Computed values

Crystal	Space group	Functional	Result
tetragonal Ba2PdGa3Ge4	P-4m2	DFT (r2SCAN)	mean Bader basin volume (Ba) 25.6 Å³; mean Bader basin volume (Pd) 22.1 Å³; mean Bader basin volume (Ga) 19.1 Å³; mean Bader basin volume (Ge) 23.0 Å³
orthorhombic Ba7Ga4Ge9	Fmm2	DFT (r2SCAN)	mean Bader basin volume (Ba) 29.3 Å³; mean Bader basin volume (Ga) 22.6 Å³; mean Bader basin volume (Ge) 31.0 Å³